First-principles data

- NbVO₄ in P2/c, No. 13: PBEsol K0 211 GPa
- K₂CsAt₃ in P-3m1, No. 164, (10-10) slab, 9.0-Å-thick slab: PBEsol conduction band minimum below the vacuum level 2.17 eV
- Al₂NbTi₅C₄ in P3m1, No. 156, neutral carbon vacancy defect (site 4 of 4), supercell size: 48 atoms, reference: pure elements: PET-OMAD-S (machine-learned potential) ΔEf 2.50 eV
- AlCo₂Si₂ in P-3m1, No. 164, manganese incorporated on the cobalt sublattice, site fraction 1/12: vdW-DF2 electronic density of states near the Fermi level (within about 0.4 eV) 0.507 states/eV per atom
- Fe4Pd5 in I4/mmm, (100) surface, 8.0 Å film: PBEsol+DMFT maximum dynamically screened moment of a d shell in the paramagnetic state 2.752 μ_B, maximum equal-time d-shell moment 2.924 μ_B
- PdRu₂Hf₃, (101)-cut slab, film thickness ~12 Å, {310}-oriented with respect to the parent cubic axes, Os in place of the outermost Ru: HSE12s electron work function 3.65 eV
- VSnO4 in I41md: PBEsol V/N 10.9 Å³ per atom
- Pb₅S₂SeTe₂ in Imm2, No. 44, (010) slab, 12.4-Å-thick slab: HSEsol theoretical bandgap 1.53 eV
- CuHfGe₂ in P4/nmm, No. 129, (101) slab, 6.9-Å-thick slab: MS-B86bl (remark: doubtful: it includes the strain energy of another functional's geometry) surface energy γ 1.69 J/m2
- Ca2Zn4AlGe3 in P-4m2, neutral Ge-on-Al antisite, 40-atom cell, from the pure elements: r²SCAN+SOC (remark: doubtful: it includes the strain energy of another functional's geometry) ΔEf 0.18 eV
- BiSb₂Te₃ in P-3m1, No. 164, nitrogen incorporated on the tellurium sublattice (next to 3 Sb), site fraction 1/18: r²SCAN+D3(BJ) (remark: doubtful) substitution energy 2.35 eV
- Heusler AlPd₂Sc, (110) slab, 11.1-Å-thick slab: r2SCAN electron work function 3.95 eV
- AlCuFeTi in F-43m, No. 216, neutral antisite copper on the titanium sublattice, supercell size: 32 atoms, reference: pure elements: PET-OMat-S (machine-learned potential) ΔEf 0.90 eV
- DyTl3 in Pm-3m, Zn substituting for Tl, 1 in 24: HSE06 (remark: doubtful: it includes the strain energy of another functional's geometry) substitution energy -6.90 eV
- Pd₃Mg₂As₂ in C2/m, No. 12, (010) slab, 9.2-Å-thick slab: LDA electron work function 4.69 eV
- Ti₄La₃CaO₁₂ in Pm, No. 6, neutral oxygen vacancy defect (site 1 of 8), supercell size: 40 atoms, reference: pure elements: PBEsol ΔEf 6.22 eV